{"formula": "tetragonal GeSi2", "sg": "I-4m2", "case": "-2.4% uniaxial deformation along [001]", "xc": "r2SCAN meta-GGA", "a [angstrom]": 3.924, "length of lattice vector c [angstrom]": 16.10, "mass per unit volume [g/cm^3]": 3.451, "average nearest-neighbor distance [angstrom]": 2.371, "d_min(Ge–first shell) [angstrom]": 2.385, "maximum distance from Ge to its first-shell neighbors [angstrom]": 2.389}